Computed values

Q: What does PET-OMAD-S (machine-learned potential) give for the (100) facet of Ge3LaRh (space group I4mm, no. 107) (d_slab = 6.6 Å)?
A: The surface energy is 0.96 J/m2.

Task: estimate the PBE result for GeN4SnZn2 (space group Pc, no. 7).
Answer: density 6.129 g/cm³, mean distance to the nearest neighbour 1.968 Å, lattice constant a 5.396 Å, lattice constant b 6.666 Å, lattice constant c 5.697 Å and β of the conventional cell 90.06 °

Task: estimate the PBE+D3(BJ) result for Sb substituting for Te in In2Ga2Se3Te (space group P3m1) (1 in 4).
Answer: calculated gap between filled and empty levels 0.000 eV

Experimentally, Al0.5In0.5N (alloy, wurtzite, P63mc) has an optical gap of 2.56 eV (film, sputtered on sapphire, degenerate n-type 10^20-10^21 cm-3, Burstein-Moss shifted).
Q: What does LDA give for AlInN2 (space group Pmc2_1, no. 26)?
A: The calculated band gap is 1.49 eV.

Task: estimate the rigid-ion Morse (force field) result for Ba3CaTi4O12 (space group Im-3m) (remark: doubtful: the cell and its end members may not have kept one structure).
Answer: energy of mixing from BaTiO3 and CaTiO3 in the Pm-3m structure 9.393 meV/atom

Q: What does RPBE give for a (001) film of HfC (about 9 Å thick, with Ta for the outermost Hf)?
A: The calculated band gap is 0.00 eV.

Task: estimate the PBE result for the (11-20) surface of BaLu2Zr (space group P-6m2) (5.2 Å film).
Answer: density of states within about 0.2 eV of the Fermi level 1.237 states/eV per atom

Task: estimate the PBEsol result for the (001) facet of IrNbSi (space group Pnma, no. 62) (d_slab = 10.9 Å).
Answer: work function 4.37 eV

Task: estimate the HSE06@PBE result for an isolated sheet of HfS5SeSn2 (space group Cm, no. 8) (1L).
Answer: calculated band gap 1.40 eV

In experiments on Cu (Fm-3m), the mean surface energy is 1.72 J/m² (polycrystal).
Task: estimate the PBE result for the (111) surface of Cu (space group Fm-3m) (10.3 Å film).
Answer: surface energy 1.30 J/m2

In experiments on HfO2 (amorphous), the band gap is 5.7 eV (electron energy loss spectroscopy).
Task: estimate the HSE06 result for rutile HfO2 (space group P42/mnm).
Answer: calculated band gap 5.63 eV

Task: estimate the LDA result for GeHf2O6Zn (space group R3, no. 146).
Answer: hole mass (harmonic mean over directions) 1.912 m_e